crystal  symmetry  expt.  theory  result
SiGe  P-3m1  Si0.5Ge0.5 (alloy, amorphous): optical gap 1.43 eV (film, hydrogenated a-Si,Ge:H, about 50 at.% Ge, magnetron sputtered, Tauc plot)  HSE  calculated bandgap 1.1 eV
BaBrI  F-43m  -  PET-MAD-S 1.6 (machine-learned potential)  softest optical mode frequency at q = 0 (negative if unstable) 77.00 cm⁻¹